DFT results

According to HSE06+D3(BJ), an O dangling bond (backed by two Hf) near the interface of amorphous HfO2 on monolayer WS2 (1.2 Å into the amorphous HfO2 from interface 2) (remark: one site in one model; a metastable level; the defect moves or rebonds away from this site; this method missed its lab check) has a (+1/0) charge transition level above the VBM of monolayer WS2 of 0.49 eV.